## Pt3Ni2Ru (Amm2, no. 38)
hybrid DFT (HSE06) results
calculated VBM–CBM gap: 0.00 eV

## Ga2InP2Sb (Cm, no. 8)
sX-LDA results
calculated minimum direct energy gap: 0.750 eV

## MnPd10 (C2/m), (001) surface, 11.8 Å film
hybrid DFT (HSE06) results
workfunction: 4.65 eV

## SnFr2I4 (100) (I4/mmm, no. 139), slab thickness = 9.2 Å
HISS results
calculated minimum direct energy gap: 1.947 eV

## Hf3S4Te2 (C2/m)
rVV10 results
remark: without LO-TO splitting
maximum zone-center phonon frequency (no LO-TO splitting): 312 cm-1

## AgZn4 (C2/m), (001) surface, 11.0 Å film
DFT (r2SCAN) results
mean density of states in a window of roughly ±0.2 eV centred on E_F: 0.254 states/eV per atom

## Ni4YAs2 (P42/mnm, no. 136), neutral Y vacancy defect (v_Y), 28 atoms per supercell
r2SCAN+rVV10 results
mean density of states in a window of roughly ±0.4 eV centred on E_F: 0.778 states/eV per atom

## orthorhombic beryllium silicon nitride, neutral N vacancy defect (v_N) (site 2 of 2), 32 atoms per supercell
DFT (r2SCAN) results
calculated widest DOS gap near the Fermi level E_F: 2.867 eV
calculated energy gap between occupied and unoccupied states: 0.895 eV

## TiHf2Se6 (P-31m, no. 162)
DFT (LDA) results
calculated VBM–CBM gap: 0.00 eV

## AlCu2Co2 (001) (I4/mmm, no. 139), slab thickness = 14.2 Å
BEEF-vdW results
mean density of states in a window of roughly ±0.2 eV centred on E_F: 1.050 states/eV per atom
spin polarisation near the Fermi level: -66.94 %
largest atomic spin magnetic moment: 0.827 μB

## Ga2Au5Ge2 (C2/m, no. 12), Zn atom occupying a Ga lattice site (Zn_Ga), 1 of 6 replaced
hybrid DFT (HSE06) results
mean density of states in a window of roughly ±0.4 eV centred on E_F: 0.293 states/eV per atom

## Bi2SnIn2 (C2/m, no. 12)
BEEF-vdW results
remark: doubtful
mean density of states in a window of roughly ±0.4 eV centred on E_F: 0.403 states/eV per atom